* ordered Ge0.75Si0.25 (space group P-4m2), +4.5% shear strain between [100] and [001]: DFT (PBE) min. optical phonon freq. at Γ (imag. as negative) 84.63 1/cm
* cinnabar CdTe (space group P3_121): Stillinger-Weber (force field) min. optical phonon freq. at Γ (imag. as negative) 22.34 1/cm
* IrPt3Si4 (space group Pm): PET-MAD-S 1.6 (machine-learned potential) min. optical phonon freq. at Γ (imag. as negative) 35.18 1/cm
* Mn2Co4GaSn (space group R-3m): MACE-MPA-0 (machine-learned potential) min. optical phonon freq. at Γ (imag. as negative) 117.2 1/cm
* Sc5InN6 (space group P2/m), +2% uniaxial strain along [010]: DFT (PBE) min. optical phonon freq. at Γ (imag. as negative) 113.3 1/cm
* ScPb2TaO6 (space group Amm2), +1% uniaxial strain along [001]: MACE-MPA-0 (machine-learned potential) min. optical phonon freq. at Γ (imag. as negative) 41.07 1/cm
* Co2Cu (space group I4/mcm): EAM (force field) min. optical phonon freq. at Γ (imag. as negative) -70.54 1/cm
* InS (space group P6_3/mmc): PET-MAD-S 1.6+D3(BJ) (machine-learned potential) min. optical phonon freq. at Γ (imag. as negative) 22.42 1/cm
* ordered K0.5Na0.5Co2Se2 (space group C2/m): SevenNet-l3i5 (machine-learned potential) min. optical phonon freq. at Γ (imag. as negative) 11.89 1/cm
* In2AlAsSb2 (space group Imm2), -4.5% biaxial strain in the (001) plane, other dimensions held: DFT-LDA min. optical phonon freq. at Γ (imag. as negative) 23.32 1/cm
* TiO2-II (space group Pbcn), -0.8% uniaxial strain along [001]: MACE-MPA-0 (machine-learned potential) min. optical phonon freq. at Γ (imag. as negative) 114.0 1/cm
* AgBiO2 (space group R-3m): DFT (PBEsol) min. optical phonon freq. at Γ (imag. as negative) 47.40 1/cm
* Zn2ZrSiO6 (space group R3): MACE-MPA-0 (machine-learned potential) min. optical phonon freq. at Γ (imag. as negative) 65.25 1/cm
* WMoNbO9 (space group P4mm): SevenNet-0 (machine-learned potential) min. optical phonon freq. at Γ (imag. as negative) -225.4 1/cm
* La2MnCoSi2 (space group P-4m2): MACE-MPA-0 (machine-learned potential) min. optical phonon freq. at Γ (imag. as negative) 74.11 1/cm
* ordered Mg0.375Cd0.375Zn0.25O (space group Pmm2): MACE-MPA-0 (machine-learned potential) min. optical phonon freq. at Γ (imag. as negative) -119.0 1/cm